First-principles data

The removal of one surface atom as SiCl4(g) on rearranged form of amorphous SiO2 with free OH, after adsorbing 5.5 HCl per nm² (1.45 nm² cell) was studied in rev-vdW-DF2//r2SCAN+rVV10 (remark: not checked against measurements; a rebuilt layer, which a real surface needn't reach; an upper bound; one patch of a glass that a learned potential made), where its ΔE_rem (minimum over sites found, any ligands supplied by the surface) equals 1.56 eV.
Within RPBE//r2SCAN+rVV10, the removal of one surface atom as SiH4(g) on originally adsorbate-free NiSi(010) (space group setting Pnma, shortest cell edge b) after an uptake of 28.3 H atoms/nm² (cell area 1.13 nm²) (remark: not checked against measurements; a rebuilt layer, which a real surface needn't reach; an upper bound; the starting surface has a lower form) is found to have a ΔE_rem (minimum over sites found, any ligands supplied by the surface) of 0.26 eV.
Within RPBE//r2SCAN+rVV10, the removal of one surface atom as RuF2(g) on initially unpassivated ruthenium (0001) surface with fluorine adsorbed to an areal density of 23.8 atoms/nm² (cell area 0.76 nm²) (remark: not checked against measurements; a rebuilt layer, which a real surface needn't reach; an upper bound) is found to have a ΔE_rem (minimum over sites found, any ligands supplied by the surface) of 2.80 eV.
Within RPBE//r2SCAN+rVV10, the removal of one surface atom as H2O(g) on hydroxylated α-Al2O3(0001) (15.3 μ-OH nm⁻²) after adsorbing 4.4 HF nm⁻² (cell area 1.37 nm²) (remark: not checked against measurements; a rebuilt layer, which a real surface needn't reach; an upper bound) is found to have a ΔE_rem (minimum over sites found, any ligands supplied by the surface) of 0.36 eV.